DFT results

A neutral missing O atom (site 2 of 2) in La2IrRhP2O2 (P-4m2, No. 115) (periodic cell with 32 atoms) was studied in PBEsol+DMFT, where its largest lasting moment of a d shell in the paramagnet equals 0.150 μB and its largest instantaneous moment of a d shell equals 1.210 μB.
Within WC, AgAl2In3Se8 (silver aluminum indium selenide) (P-4, No. 81) is found to have an energy of mixing from AgIn5Se8 and AgAl5Se8 in the P-42m structure of -3.379 meV/atom.
Within DFT-PBEsol, Mo3GeSi5 (Imm2, No. 44) is found to have a density of states within about 0.2 eV of the Fermi level of 0.090 states/eV per atom.
Within rVV10, an isolated sheet of ZnMoO4 (zinc molybdenum oxide) (C2/c, No. 15) (2-layer stack) is found to have an electron affinity of 5.03 eV.
Zr substituting for Ti in Ti2V2GaS8 (Imm2) (1 in 4) was studied in DFT-HSE06 (remark: doubtful: the cells may be in different spin or electronic states, so their differences needn't come from the stated change), where its net spin moment of the cell equals 10 μB and its largest spin moment on one atom equals 2.078 μB.
Within r²SCAN-L, Se substituting for Te (site 3 of 6) in CdHg3Zn2Te6 (cadmium mercury zinc telluride) (Pm, No. 6) (site fraction 1/12) is found to have a theoretical gap between filled and empty levels of 0.139 eV.
A (010)-oriented surface of HfTi2N2 (hafnium titanium nitride) (Immm, No. 71) (d_slab = 8.2 Å) was studied in HSE12s+SOC, where its theoretical band gap equals 0.00 eV.
Within vdW-DF3-opt1, the Cd4ZnSTe4 (100) surface (Imm2, No. 44) (d_slab = 6.7 Å) (remark: doubtful: the cells may differ in a second way, such as a distortion that only some of them made, so their differences needn't come from the stated change) is found to have an electron affinity of 4.12 eV.